HISS predicts that a-Al2O3/a-InGa3Zn2O8 interface with a nearby oxygen vacancy (5.2 Å into the amorphous Al2O3 from interface 1, at a site bonded to 4 Al) (remark: one site in one model; one charge is only metastable; the same calculation in HSE06 missed its lab check) has a +1/0 trap level above the valence band edge of amorphous InGa3Zn2O8 of 4.34 eV.

TASK predicts that H interstitial near the amorphous HfO2/amorphous InGa3Zn2O8 interface (3.8 Å into the amorphous HfO2 from interface 2, bonded to 1 O at charge +1, bonded to 3 Hf at charge -1) (remark: one site in one model; a metastable level in HSE06; includes a wider rearrangement of the stack; the same calculation in HSE06 missed its lab check) has a 0/-1 trap level above the valence band edge of amorphous InGa3Zn2O8 of 1.07 eV.